Simulation summary

crystal; case; functional; remark; E − E_bulk(rutile, P42/mnm) [meV per cation]; parent-crystal energy referenced to the bulk P42/mnm rutile phase [meV per cation]
freestanding (111)-oriented brookite (Pbca) TiO2 film 5 cation layers thick; hkl relative to a 9.2 Å × 5.4 Å × 5.1 Å cell, unpassivated; r2SCAN+rVV10; "not checked against measurements; these methods wrongly put other TiO2 phases below rutile"; 265.3; -15.8